First-principles data

PET-MAD-S 1.6 (machine-learned potential) gives an Al_Ge center in copper germanium selenide (space group P31m) (1 in 6) an energy of substitution of -2.22 eV.
r2SCAN meta-GGA gives a Ga_In center in InPd7 (space group Fm-3m) (1 in 4) an energy of substitution of 0.04 eV.
BEEF-vdW gives Ir substituting for Si in chalcopyrite ZnSiAs2 (space group I-42d) (1 in 8) (remark: doubtful: it includes the strain energy of another functional's geometry) an energy of substitution of 1.35 eV.
HSE06 hybrid DFT predicts that a Co_Si center (site 1 of 3) in open-framework silicon (Si24) (1 in 60) has an energy of substitution of 2.11 eV.
optB88-vdW gives As substituting for C in HgCN2 (space group P21/c) (1 in 8) (remark: doubtful: it includes the strain energy of another functional's geometry) an energy of substitution of 2.77 eV.
SevenNet-0 (machine-learned potential) predicts that a Sn_Ta center in monoclinic lanthanum tantalate (space group P21/c) (1 in 4) has an energy of substitution of 6.00 eV.
DFT (PBEsol) predicts that a Zn_Cu center in Sn2CuS4 (space group I41/amd) (1 in 4) has an energy of substitution of -0.19 eV.
MACE-MPA-0 (machine-learned potential) predicts that a Cu_Si center in xifengite (Fe5Si3) (1 in 12) has an energy of substitution of 2.07 eV.
DFT-LDA predicts that a Sn_P center (site 4 of 4) in Al2InBP4 (space group Pm) (1 in 16) (remark: doubtful: it includes the strain energy of another functional's geometry) has an energy of substitution of 0.73 eV.
HSE06 hybrid DFT predicts that a F_O center in tetragonal CuSrO2 (1 in 16) (remark: doubtful: it includes the strain energy of another functional's geometry) has an energy of substitution of -1.99 eV.
r²SCAN+SOC predicts that a Cd_Ag center (site 2 of 2) in SnAg3Se4 (space group I-42m) (1 in 12) (remark: doubtful: it includes the strain energy of another functional's geometry) has an energy of substitution of -1.52 eV.
PET-OMat-S (machine-learned potential) predicts that a Pb_In center in InTiHf2C (space group P2/m) (1 in 6) has an energy of substitution of 0.72 eV.
HSE06 hybrid DFT predicts that Se substituting for I (site 1 of 2) in RbKSr2I6 (space group R3) (1 in 18) has an energy of substitution of 2.06 eV.
MACE-MPA-0 (machine-learned potential) gives Cd substituting for In in Ta3In (space group Pm-3n) (1 in 8) an energy of substitution of 0.38 eV.
r2SCAN meta-GGA gives an Al_Sb center (site 2 of 2) in hexagonal GST-147 (space group P-3m1) (1 in 16) (remark: doubtful: it includes the strain energy of another functional's geometry) an energy of substitution of -0.68 eV.
HSE06 hybrid DFT predicts that a vanadium-on-cobalt substitution in Co3Si (space group P63/mmc) (1 in 18) (remark: doubtful: it includes the strain energy of another functional's geometry) has an energy of substitution of -1.37 eV.